First-principles data

Crystal  Space group  System  Method  Remark  Result  experiment
niobium platinum sulfide (Nb3PtS8)  P-3m1  -  rev-vdW-DF2  -  DOS near EF (about ±0.4 eV) 0.437 states/eV per atom  -
matlockite-type BaFBr  P4/nmm  -  WC  -  lowest zone-center optical phonon frequency (negative if imaginary) 73.65 1/cm  -
C6H2F4O2  P21/c  at 1.5 GPa  MACE-MPA-0+D3(BJ) (machine-learned potential)  doubtful: it relaxed to a cell whose proportions differ from the given one's by over 8%  average volume per atom 10 Å3/atom  -
beta-SnS  Cmcm  -  LMBJ  -  calculated energy band gap 0.7 eV  SnS (orthorhombic distorted rocksalt): band gap = 1.1 eV